Simulation summary

Task: estimate the r²SCAN on HSE06 geometries result for the Ge-S pair (Ge_C–S_C) in cubic diamond (carbon) (charge -1, spin 1/2, about Cs symmetry, nucleus: S with 3 C at 1.71 to 1.97 Å and 1 Ge at 1.98 Å, part of the defect, 1.97 Å from the atom with the most spin).
Answer: quadrupole coupling eQVzz/h of ³³S -18.0 MHz and net spin on the atom (in its Voronoi cell) 0.256 electrons